* α-cristobalite SiO2(101) surface with 4.9 single silanol groups/nm², reaction O-AlBr2* + NH3 → O-AlBr(NH2)* + HBr (co-reactant's ligand exchange; following O-H* + AlBr3 → O-AlBr2* + HBr; the grafted Al is bonded to one O and one OH of the surface), in-plane supercell area of 1.63 nm²: HSE06-D3(BJ)//r2SCAN+rVV10 (remark: r2SCAN+rVV10 missed its lab check on barriers; a lower path may exist; the saddle covers only part of the step; the saddle may be that of another motion) intrinsic activation energy (adsorbed state to transition state) 2.08 eV, saddle-point energy relative to the reactant asymptote 0.83 eV